Crystal & Symmetry & System & Method & Remark & Atomic volume [Å^3/atom] \\
\hline
rhombohedral Ag1 Al1 & #166 & - & EAM (force field) & doubtful: it relaxed to a cell whose proportions differ from the given one's by over 8% & 16.6 \\
tetragonal Al2 Ga1 In1 N4 & #111 & -2% uniaxial deformation along [100] & DFT-PBE & - & 12.1 \\